Simulation summary

transition-state theory with Eckart tunneling on r2SCAN-D4//ωB97X-D3(BJ) run on gas-phase protolysis MoOCl4 + HN(CH3)2 → MoO(N(CH3)2)Cl3 + HCl (remark: the same calculation in ωB97M-V missed its lab check on rates) finished: log10 k_HPL at 100 °C (k in cm³/molecule/s) = -16.8, log10 k_HPL at 200 °C (k in cm³/molecule/s) = -16.4, log10 k_HPL at 300 °C (k in cm³/molecule/s) = -16.0, log10 k_HPL at 400 °C (k in cm³/molecule/s) = -15.8
r2SCAN+rVV10 run on Hf0.5Zr0.5O2 in the polar orthorhombic (Pca2₁) phase with anion-site N (9.38%) and compensating vacancies on 4.69% of the O sites, σ = 0, single SQS configuration, Hf16Zr16O55N6 (remark: a more distorted form of the stress-free polar phase is lower) finished: density = 8.146 g/cm³, effective infrared-active mode frequency = 301 cm-1
HISS run on an O vacancy in amorphous In-Ga-Zn oxide (In:Ga:Zn = 2:1:3), mean over sites (remark: a learned potential made the glass; leaves out levels buried in the valence band, so may be too shallow; some of its traps are shallow in r2SCAN, and may ionise in a larger cell) finished: Ed − EC (filled KS defect level), q = 0 = -1.51 eV
PBEsol on rescaled r2SCAN geometries run on ZrN (zirconium nitride) (Fm-3m, #225), freestanding NW (wire axis ∥ [110], D = 0.81 nm), 14-atom Zr7N7 repeat unit (remark: another spin state competes) finished: maximum atomic magnetic moment = 0.37 μB, lowest signed atom-resolved magnetic moment (positive along the largest moment) = -0.05 μB, sum of local magnetic moments per 14-atom cell = 0.59 μB
r2SCAN on r2SCAN+rVV10 geometries run on OH-terminated α-cristobalite SiO2(101) bearing 4.9 single Si–OH groups per square nanometer, surface O atom (bonded to H and Si, and to Hf of the adsorbate; donating an H bond to O; 0.1 Å below the adsorbate-free surface's top heavy atom) beside intact adsorbed HfBr4, adsorbed at a surface density of 0.61 × 10¹⁴ per cm² finished: Bader atomic charge q(O) in the electronic ground state = -1.49 e, Bader charge of O with the core hole (hole charge included) = -0.92 e
RPBE//r2SCAN+rVV10 run on 1L-MoS2 after S → 2 O exchange at 0.7 S sites per nm², reaction S(surface) + O2(g) → 2 O(surface) + 1/2 S2(g), 1.40 nm² supercell (remark: not checked against measurements) finished: average reaction energy from zero to this coverage = -0.96 eV
RPBE//rev-vdW-DF2 run on NH3 adlayer on the Ni/Si-terminated NiSi(111) surface, supercell area of 1.16 nm² (remark: not checked against measurements) finished: coverage-averaged adsorption energy at 0.9/nm², per adsorbate, negative when stable = -0.72 eV
r2SCAN+rVV10 run on Si(100)-(2×1):Cl with Cl–Si–Si–Cl dimers, F atom (bonded to Si of the surface; 2.0 Å below the adsorbate-free surface's top heavy atom) of reacted XeF2 (split into Xe (with no bond to the surface) and 2 × F (on Si)), adsorbed at a surface density of 0.85 × 10¹⁴ per cm² (remark: other products may be lower) finished: F(adsorbate)-Si(surface) bond distance = 1.62 angstrom
transition-state theory on rev-vdW-DF2//r2SCAN+rVV10 run on bare molybdenum(110), reaction Ru(EtCp)2 → Ru(EtCp)* + EtCp* (Ru(EtCp)2 = bis(ethylcyclopentadienyl)ruthenium) at a full inhibitor layer of acetylacetone (enol) (bound by Hacac → C5H7O2* + ½ H2; 3.3 per nm²), A = 1.54 nm², P = 10 Pa (remark: not checked against measurements; a surface atom is drawn up, over an unknown barrier; from a constrained structure, not a true saddle; its electronic state is in doubt; the final products' energy is unknown; with estimated vibrations) finished: log₁₀ of the net reaction rate per surface site (s⁻¹) at 150 °C, side reactions ignored = -72.5, log₁₀ of the net reaction rate per surface site (s⁻¹) at 250 °C, side reactions ignored = -58.9, log₁₀ of the net reaction rate per surface site (s⁻¹) at 350 °C, side reactions ignored = -49.7
LAK on r2SCAN geometries run on amorphous In-Ga-Zn oxide (In:Ga:Zn = 5:1:3), In atom (bonded to 5 O; to 6 O without the defect; 2.29 Å from the defect) at an O vacancy (charge +2; the missing O was bonded to 3 In and 1 Zn; nearest metals In at 2.3 Å, In at 2.3 Å, Zn at 2.6 Å, In at 2.6 Å and In at 3.7 Å) (remark: such values missed their lab check, which had only other elements; a learned potential made the glass) finished: ¹¹⁵In quadrupole coupling C_Q (eQV_zz/h) = -123 MHz
r2SCAN run on silicon dangling bond with three silicon back bonds near the interface of Hf0.5Zr0.5O2 on SiO2/Si(001), 0.6 Å inside the Si from interface 1, where its top (001) surface meets SiO2 (remark: one site in one model; the same calculation in HSE06 failed its lab check) finished: disproportionation energy U_eff for 2 D^q → D^(q+1) + D^(q−1), q = 0 = 0.72 eV
a collision-limit estimate on ωB97M(2)//PBE0-D3(BJ) run on gas-phase reaction ReCp(CO)2(NH3) → ReCp(CO)2 + NH3 (remark: not checked against measurements) finished: log₁₀ of the upper-bound high-pressure-limit rate coefficient in s⁻¹ at 200 °C = -0.7, log₁₀ of the upper-bound high-pressure-limit rate coefficient in s⁻¹ at 300 °C = 2.5, log₁₀ of the upper-bound high-pressure-limit rate coefficient in s⁻¹ at 400 °C = 4.7
HSE06 run on interstitial H in amorphous In2O3, 180-atom sample no. 6 (remark: a learned potential made the glass; not checked against measurements; the RPA puts such levels lower in energy) finished: depth of the (+1/-1) level below the conduction band edge with each charge state at its most stable site and only the hydride counted at -1 = -1.28 eV, +1/-1 transition level depth below the conduction band edge, from the global-minimum site of each charge state = -1.10 eV
r2SCAN+rVV10 run on otherwise H-passivated (11-20) surface of 4H-SiC, band of the Si-H stretch of SiH3 bonded to C (the higher in wavenumber of 2 such; one mode per cell) at the reacting site after the step SiH4(g) → SiH3* + H* (at two bonded surface atoms (bare Si and bare C)), 1.1 nm² surface cell (remark: the product may have lower forms) finished: harmonic vibrational wavenumber ν̃ = 2275 cm-1, anharmonic vibrational frequency in the Morse approximation = 2196 cm-1, harmonic wavenumber after deuteration (H → D) = 1637 cm-1
scalar-relativistic CCSD(T) run on single gas-phase pair of neutral Ba and Os atoms, lowest state found, E(AB) − E(A) − E(B) (remark: not checked against measurements; less sure, as one determinant describes the pair poorly) finished: two-body interaction energy at 1 Å separation = 331.0 eV
rev-vdW-DF2 run on RuH2/Ru(0001) adsorption system (remark: this method missed its lab check) finished: reaction energy for formation from Ru(s) and H2(g) = 0.49 eV
harmonic transition-state theory on rev-vdW-DF2 run on Al(CH2CHCH2)(CH3)2* → Al(CH3)2* + CH2CHCH2* on Al/Co-terminated CoAl(110) (remark: this method missed its lab check on barriers; a bond is so stretched that an adsorbate may be little more than its pieces; only an estimate, as no saddle converged) finished: log10(kf/s⁻¹) at 200 °C = 12.4, log10(kf/s⁻¹) at 300 °C = 12.6, log10(kf/s⁻¹) at 400 °C = 12.7
r2SCAN run on diffusion of the Sc self-interstitial along the Σ5 (210)[001] symmetric tilt grain boundary in L12 Al3Sc (remark: not checked against measurements; the defect's lowest form includes an antisite, and might come apart; a path might leave an antisite behind; may depend on the cell's width) finished: Em along [1-20] = 2.66 eV, lowest-direction migration energy relative to bulk = 1.14 eV, migration barrier in the easiest direction minus the bulk's, plus the segregation energy = -2.45 eV
r2SCAN run on Ni substituting for Al at the Σ3 (111)[1-10] symmetric tilt grain boundary in CsCl-type NiAl, 3.52 solute atoms per nm² finished: min. Ni-Ni interatomic distance, d_min = 2.34 angstrom, nearest-neighbor Ni-Al distance (shortest) = 2.75 angstrom, Bader charge of the Ni solute = -0.23 e, normal expansion relative to the clean grain boundary = -0.03 angstrom
r2SCAN+rVV10 run on MoO2Cl2/a-HfO2 (6.7 F nm⁻²), molecular adsorption, coverage 0.84 nm⁻² (remark: one small patch, and a learned potential made the glass; the surface is metastable, as it has a lower form; at best metastable, as a reacted form is lower in r2SCAN+rVV10) finished: d_min(O_ads-Hf_surf) = 2.28 angstrom, d_min(Mo_ads-F_surf) = 2.18 angstrom, largest adsorption-induced change in Mo-O bond length = 0.040 angstrom, largest adsorption-induced change in Mo-Cl bond length = -0.019 angstrom
rev-vdW-DF2 run on Co(EtCp) adsorbed on Si-terminated CoSi2(111) finished: total net Bader charge summed over the adsorbate atoms = 0.18 e, ΔΦ upon adsorption (1 adsorbate per 1.12 nm²) = -1.16 eV, largest harmonic frequency of the adsorbed species = 3146 cm-1
HSE06 run on alpha-alumina, Ge-on-Al substitution neighboring H in an interstitial position, charge +1, spin 1/2, about C1 symmetry, nucleus: O with 1 H at 0.99 Å and 3 Al at 1.90 to 2.08 Å, 2.45 Å from the atom with the most spin (remark: this charge is never the stable one) finished: a_iso(¹⁷O) = -85.3 MHz, axial component of the ¹⁷O hyperfine tensor, (A∥ − A_iso)/2 = -3.14 MHz, nuclear quadrupole coupling constant of ¹⁷O = -4.84 MHz, asymmetry parameter η = 0.59, spin-up minus spin-down electron count in the atom's Voronoi cell = 0.044 electrons, s-orbital spin population in the atom's PAW sphere = 0.009 electrons
ωB97M-V//ωB97X-D3(BJ) run on gas-phase ion-pair formation e⁻ + Ge(OH)(acac) → Ge(OH)⁺ + acac⁻ + e⁻, acac: acetylacetonato (remark: not checked against measurements) finished: 0 K thermochemical limit for the reaction = 8.11 eV
rev-vdW-DF2 run on CO adsorbed on the Co/Si-terminated CoSi(100) surface finished: ΔE_ZPE,ads = 0.08 eV, total net Bader charge summed over the adsorbate atoms = -0.24 e, ΔΦ upon adsorption (1 adsorbate per 1.17 nm²) = 0.23 eV, largest harmonic frequency of the adsorbed species = 1983 cm-1